Calculated properties

Q: What does optB88-vdW give for a neutral Sn interstitial in Li3Ag3Sn2 [Pmm2] (under -1% of biaxial strain in the (001) plane (on the ordered crystal's own axes), 32-atom cell, from the pure elements) (remark: doubtful: it includes the strain energy of another functional's geometry)?
A: The defect formation energy is 2.22 eV.

Task: estimate the r2SCAN result for monoclinic ordered CdSe0.2Te0.8 [Cm].
Answer: volume per atom 33.9 Å³/atom